| formula | space group | case | theory | remark | work function [eV] |
|---|---|---|---|---|---|
| BiIn2SbTe6 | - | neutral In-on-Te antisite (site 4 of 6) in a sheet, 20-atom cell | hybrid DFT (HSE06) | doubtful | 4.86 |
| cubic PdCuZnAl | F4̄3m, No. 216 | (110) surface, 4.2 Å film | DFT (PBEsol) | doubtful: the k-mesh, or the interpolation on it, may be too coarse | 4.69 |
| tetragonal YGeS | I4/mmm, No. 139 | (100) surface, 5.6 Å film | hybrid DFT (HSE06) | - | 4.13 |
| CaLaS₂ | - | slab model of the (110) surface, about 12 Å thick ({100} on the underlying cubic axes), with Mg for the outermost Ca | PBEsol+SOC | - | 2.63 |
| tetragonal MgAgCu₂ | I4/mmm, No. 139 | (100) surface, 5.8 Å film | SCAN+rVV10 | doubtful: the k-mesh, or the interpolation on it, may be too coarse | 4.19 |
| SrNiCu2Ga4 | R-3m | (10-10) surface, 4.7 Å film | BEEF-vdW | - | 3.88 |
| Mn₃Rh | - | slab model of the (111) surface, about 8 Å thick, with Fe for the outermost Mn | HSEsol | doubtful: the cells may be in different spin or electronic states, so their differences needn't come from the stated change | 4.63 |
| monoclinic Ca₃Sc₂HfAs₆ | C2/m, No. 12 | (010) surface, 17.7 Å film | r2SCAN+SOC | - | 4.21 |